1. tetragonal Ag1 Y2 [I4/mcm]: r2SCAN E_form -0.16 eV per atom
2. HfZr2VN4 [Pmmm]: HSE06 (remark: doubtful: it includes the strain energy of another functional's geometry) E_form -1.71 eV per atom
3. tetragonal Cs2 F4 V1 [I4/mmm]: SCAN+rVV10 E_form -3.12 eV per atom
4. TiNb2 [Cmcm]: HSE06 E_form 0.08 eV per atom
5. hexagonal B1 Nb2 Sb1 [P6_3/mmc]: PBEsol E_form -0.51 eV per atom
6. rhombohedral Mo3 Ni1 Ta2 [R-3m]: PET-OMat-S (machine-learned potential) E_form -0.03 eV per atom
7. Mg2Pd2Sn [Immm]: r2SCAN E_form -0.53 eV per atom
8. monoclinic Br1 Cl5 Ge2 Sr1 [Cm]: r2SCAN (remark: doubtful: it includes the strain energy of another functional's geometry) E_form -1.43 eV per atom
9. tetragonal Ca4 Ge1 Se5 [I4]: AM05 (remark: doubtful: it includes the strain energy of another functional's geometry) E_form -1.63 eV per atom
10. BaSn2O3 [C2/c]: r2SCAN E_form -1.97 eV per atom
11. BaSrF4 [P4/nmm], 2 + 2 superlattice: r2SCAN E_form -4.22 eV per atom
12. orthorhombic Ge1 La1 N1 O2 [Imma]: BLYP (remark: doubtful: it includes the strain energy of another functional's geometry) E_form -1.68 eV per atom
13. hexagonal C2 Hf4 S1 Zn1 [P-6m2]: MS-PBEl (remark: doubtful: it includes the strain energy of another functional's geometry) E_form -0.96 eV per atom
14. tetragonal Mg2 Se4 Sn1 [I-42m]: MS-PBEl E_form -0.87 eV per atom
15. orthorhombic Al4 As1 Ga1 N4 [Imm2]: HSE06 (remark: doubtful: it includes the strain energy of another functional's geometry) E_form -0.89 eV per atom
16. hexagonal Ca4 Cl1 I1 N2 [P-6m2]: HSE06 E_form -1.42 eV per atom
17. ScMnNiPt [F-43m]: LDA E_form -0.39 eV per atom
18. HfWS2Te2 [P3m1]: RPA@r²SCAN (remark: doubtful: it includes the strain energy of another functional's geometry) E_form -0.75 eV per atom
19. cubic Ba3 Ge1 O5 [P-43m]: PBEsol+D3 E_form -2.65 eV per atom
20. rhombohedral Al5 As2 P2 Sb1 [R3m]: r²SCAN+SOC E_form -0.56 eV per atom
21. monoclinic Al1 Ga1 Sb2 [P2_1/m]: HSE06 (remark: doubtful: it includes the strain energy of another functional's geometry) E_form -0.14 eV per atom
22. tetragonal Al1 Au2 [I4/mcm]: PBEsol E_form -0.26 eV per atom; vs observed: Al1 Au2 (phase not stated): formation enthalpy -25 kcal/mol (298 K)
23. trigonal B1 In3 N2 P2 [P3m1]: PBEsol E_form 0.04 eV per atom
24. cubic Ag1 Au1 Ti6 [Pm-3]: PBEsol E_form -0.23 eV per atom
25. rhombohedral Ba4 S1 Se3 [R-3m]: PET-MAD-S 1.6 (machine-learned potential) E_form -2.43 eV per atom
26. orthorhombic C1 Hf4 N3 [Pmmm]: PET-OMat-S (machine-learned potential) E_form -1.65 eV per atom
27. tetragonal Al7 Cd1 La2 [P4mm]: PBEsol E_form -0.34 eV per atom
28. orthorhombic Br2 Cl2 Cs2 Pt1 [Pmm2]: TM E_form -1.38 eV per atom
29. rhombohedral Ca2 Pd3 Sn2 [R3m]: HSE06 E_form -0.80 eV per atom
30. monoclinic Al2 Cu1 I1 Se3 [Cm]: r²SCAN+D3(BJ) (remark: doubtful: it includes the strain energy of another functional's geometry) E_form -0.83 eV per atom
31. hexagonal Al1 Si2 Zr6 [P-62m]: HSE06 (remark: doubtful: it includes the strain energy of another functional's geometry) E_form -0.61 eV per atom
32. orthorhombic Mg2 O5 Zn3 [Imm2]: rev-vdW-DF2 E_form -2.09 eV per atom